Simulation summary

According to r2SCAN+SOC, CsTlTcFCl<sub>5</sub> (space group Imm2, no. 44) (remark: doubtful: the cell and its end members may not have kept one structure) has a ΔH<sub>mix</sub> relative to Cs<sub>2</sub>TcFCl<sub>5</sub> (I4mm) and Tl<sub>2</sub>TcFCl<sub>5</sub> (I4mm) of 9.701 meV per atom.